DFT results

r2SCAN+rVV10 predicts that 3R-tungsten disulfide [R3m] has a heat of formation of -0.92 eV atom⁻¹. In experiments on WS2 (P63/mmc), the formation enthalpy is -259.41 kJ/mol, or -0.89619 eV/atom (298 K).
PBE predicts that Pd(100)|MgO|NiO|MgO at +1.7% strain has a work function of 3.33 eV, a ΔE_ord of 164 meV, a thin-film stress of -12.6 N/m and a work per unit area to separate the interface into two free surfaces of 0.880 J/m2.
PBE predicts that ThGa(110) [Pnma] has a specific surface energy of 1.25 J/m2.
r2SCAN+rVV10 predicts that YSnI [Pmmn] has a mass per unit volume of 4.89 g/cm³, a formation energy with respect to competing phases of 252 meV per atom, a cohesive energy of the solid of 3.98 eV atom⁻¹ and a N(EF) of 0.21 per eV per atom.
r²SCAN predicts that La2SeS2 [Pnma] has a mass per unit volume of 5.33 g/cm³, a formation energy with respect to competing phases of -9 meV per atom and a cohesive energy of the solid of 5.73 eV atom⁻¹.
r2SCAN+rVV10 predicts that luzonite Ga0.75Al0.25As has an average volume per atom of 22.6 Å3/atom.
r²SCAN predicts that LuYCu4 [Imm2] has an average volume per atom of 17.1 Å3/atom.
r2SCAN+U+rVV10 predicts that γ-chromium oxyhydroxide [Cmc2_1] has an exfoliation energy (E_exf) of 62.9 meV/Å^2.